r2SCAN run on P1 Pd1 S1 in P2_1/c finished: mass density = 5.30 g/cm3, E_coh per atom = 3.96 eV per atom; vs experiment: P1 Pd1 S1 (Pbcn): density = 5.23 g/cm³ (single crystal, from lattice constants, X-ray diffraction)
r2SCAN run on In1 Mg5 Si1 in P4/mmm finished: ΔHf = -0.1 eV per atom
r2SCAN run on LiCuHfSe2S in Cmcm finished: hole effective mass in the heaviest direction = 8.60 m0, vertical energy spacing from the valence band edge to the next band below = 0.16 eV, minimum energy separation to the next conduction band for states near the CBM = 0.08 eV, smallest separation ΔE_min to the next band for near-edge hole states = 0.10 eV, absolute CBM offset between spin channels = 0.00 eV, abs(Ev↑ − Ev↓) = 0.00 eV
r2SCAN+rVV10, from the Fermi surface run on Al1 Mo2 Nb1 in P4_2/mmc finished: direction-averaged plasma frequency = 3.00 eV
r2SCAN+rVV10 run on PbZrF6 in P2/c finished: volume per atom = 13 Å³ per atom
phonons alone in PBEsol, at 300 K run on CsNi3HgS2 in R-3m finished: 300 K mean free path of conduction electrons = 22.8 nm
r2SCAN run on NiSi6 in P-3m1 finished: net magnetization = 0.0 μB/atom
r2SCAN run on CsAuTe in Pmma, temperature: 600, doping: 20 finished: conductivity effective mass at an electron concentration of 10²⁰ cm⁻³ and 600 K = 0.38 m0, complexity factor Nv*K* at an electron doping level of 10²⁰ cm⁻³ and T = 600 K = 1.2, maximum n-type power factor along the best axis at 600 K (τ = 10 fs) = 17.8 μW/(cm K²), conductivity effective mass at a hole concentration of 10²⁰ cm⁻³ and 600 K = 1.08 m0, Nv*K* for holes (p = 10²⁰ cm⁻³, T = 600 K) = 1.0, (S²σ)_max for hole doping along the highest-PF axis (CRTA, τ = 10 fs, T = 600 K) = 25.4 μW/(cm K²)
r2SCAN run on Mg2 O6 Te1 Zn1 in P-1 finished: volume per atom = 11 Å³ per atom
r2SCAN+rVV10 run on As4 Cl4 O4 in I-4 finished: net magnetization = 0.0 μB/atom
PBEsol, at 300 K with vibrations run on Be1 Er1 Si1 in P6_3/mmc finished: PBEsol volume at room temperature including vibrational effects = 16.68 Å³ per atom
PBEsol run on In3 Lu1 in Pm-3m finished: coherence length ξ of the defect-free superconductor = 2192 nm, λep⟨(ħω)²⟩ = 60 meV², defect-free London length λL = 36 nm, ωln = 10.0 meV
r2SCAN run on Bi4 La2 Rh1 in P-4m2 finished: relative spread of the superconducting gap Δk across the Fermi surface in r2SCAN = 46 %, r2SCAN superconducting coherence length in the clean limit = 28 nm, clean-limit London penetration depth (r2SCAN) = 90 nm, λep⟨(ħω)²⟩ = 96 meV², ω_log (r2SCAN) = 5.6 meV
PBEsol run on ScTaO4 in C2/m, temperature: 300 finished: largest principal value of the PBEsol BTE lattice thermal conductivity tensor at room temperature = 13.89 W m-1 K-1, smallest eigenvalue of the κ_lat tensor at room temperature (PBEsol) = 5.97 W m-1 K-1, ratio of highest to lowest directional phonon thermal conductivity at room temperature calculated with PBEsol = 2.3, directionally averaged isotopically pure lattice thermal conductivity κ_lat at room temperature from the Boltzmann transport equation with the PBEsol functional = 9.20 W m-1 K-1, average phonon linewidth-to-frequency ratio at room temperature from the Boltzmann transport equation with PBEsol = 2.0 %, ratio of off-diagonal to total phonon thermal conductivity at room temperature in a PBEsol BTE calculation = 4 %
r2SCAN+rVV10 run on Li1 P2 Pa1 in P2_1/c finished: volume per atom = 19 Å³ per atom
the Bethe-Salpeter equation (on r2SCAN's bands) run on F6 Hg2 Sn1 in P-1 finished: BSE binding energy of the lowest singlet exciton = 1.148 eV, energy separation from S1 to the first bright excitonic state = 0.000 meV, offset above S1 of the lowest singlet exciton that is not optically dark = 0.000 meV, total oscillator strength f_tot of the first bright exciton = 3.90 per nm³, first bright exciton's oscillator strength in its most strongly absorbed polarisation = 11.7 per nm³, exciton singlet–triplet splitting = 935.8 meV
HSE06 run on Li2 Mo2 N4 Zn1 in P3m1 finished: calculated E_gap = 0.2 eV
r2SCAN run on LaBiO2Cl2 in Pmma finished: mass density = 6.44 g/cm3, E_coh per atom = 4.89 eV per atom
r2SCAN+rVV10, averaged at 300 K run on In2 Mg1 S2 Se2 in R-3m finished: mean hole effective mass mh* = 2.72 m0
r2SCAN run on Ni1 Pa1 Sn1 in Pnma finished: ΔHf = -0.4 eV per atom
r2SCAN run on Dy2O2(SO4) in C2/c finished: volume per atom = 12 Å³ per atom
HSE06 run on Ba1 H4 N4 Ra3 in I4mm finished: calculated E_gap = 2.1 eV
r2SCAN run on Mo1 Tc1 Zr2 in Fm-3m finished: mass density = 8.67 g/cm3, E_hull (compound itself excluded from the hull) = 139 meV per atom, E_coh per atom = 5.94 eV per atom, electronic density of states at the Fermi level N(EF) = 1.25 per eV per atom
r2SCAN+rVV10 run on Cs3Zr4Se8 in R-3m finished: spin polarization of the current (negative for minority spin) = 0.0 %, root mean square Fermi velocity = 4.94 10⁵ m/s, minimum plasma frequency over all directions = 0.80 eV, ρλ = 28.4 10⁻¹⁶ Ω m², (ρλ)_min (best transport axis) = 19.4 10⁻¹⁶ Ω m², ρ × λ (worst-case axis) = 372.8 10⁻¹⁶ Ω m²